{"compound": "reaction 9 MoO2Br2(g) + 13 SiCl4(g) + 26 H2(g) → Mo3Si(s) + 6 MoOBr3(g) + 12 SiO(g) + 52 HCl(g)", "method": "ωB97M(2) with measured sublimation enthalpies and rev-vdW-DF2's formation energy of the solid", "remark": "the same calculation in ωB97M-V missed its lab check", "reaction enthalpy at 298 K [eV]": 53.54}
{"compound": "Ti at the Σ17 (410)[001] symmetric tilt grain boundary in fcc Cu", "system": "substituting for Cu, 1.26 solute atoms per nm²", "method": "r²SCAN + Landauer transport", "remark": "this method missed its lab check on pure metals' clean boundaries; what a magnetic solute adds depends strongly on the functional; the functionals differ on the solute's moment; may not be converged", "solute contribution to the specific grain boundary resistance [fΩ m²]": 0.153, "specific resistance [fΩ m²]": 0.282, "mean electron reflectance [%]": 24.3, "Landauer G/A [×10¹⁵ S/m²]": 0.8602}
{"compound": "a shorted capacitor of polar (Pca21) ZrO2 (001) between Ti-ended TiN(111) electrodes", "system": "8 cation planes thick, rock-salt TiN strained to fit the film, abrupt single-domain model, polarization counted from cubic fluorite, with 1/2 N added for each outermost cation at its top interface, polarized away from the top interface", "method": "PBEsol on r²SCAN+rVV10 geometries", "remark": "the same calculation in HSE06 missed its lab check; a band edge is near the Fermi level in r2SCAN+rVV10, so carriers may spill into the film; electrons in the film probably pin an interface's barrier", "n-type Schottky barrier with polarisation pointing away from the interface [eV]": 0.80, "conduction-band offset from the electrode Fermi level (P toward the interface) [eV]": 0.25, "p-type Schottky barrier with polarisation pointing away from the interface [eV]": 3.06, "hole SBH at the interface on the head side of the polarization vector [eV]": 3.61}
{"compound": "dissociation step *CNH → *NH + *C on the (0001) facet of Ti5Si3 terminated by both Si and Ti", "method": "r²SCAN+rVV10//rev-vdW-DF2", "remark": "not checked against measurements; run without spin, with rev-vdW-DF2's change with spin added; the program warned about an electronic state; an adsorbed atom has sunk below the surface", "reaction energy relative to isolated adsorbed species, without coadsorbate interactions [eV]": -3.50}